First-principles data

HSE run on monoclinic YSc4InN6 (Cm), +2% equibiaxial strain in (100), other strain components zero finished: computed band gap = 1.53 eV